Calculated properties

r²SCAN+rVV10 run on molybdenite (MoS2) (P63/mmc), F_i center finished: net atomic charge of F from Bader analysis, defect charge state +1 = -0.67 e, net atomic charge of F from Bader analysis, defect charge state -1 = -0.70 e
DD-PBE0 on HSE06 geometries run on beta-Si3N4 (P63/m), interstitial Au, charge -2, spin 1/2, about Cs symmetry, nucleus: Si with 4 N at 1.69 to 1.75 Å, 3.17 Å from the atom with the most spin, mean of 2 alike (remark: this charge is never the stable one) finished: spin density integrated over the atom's Voronoi cell = 0.014 electrons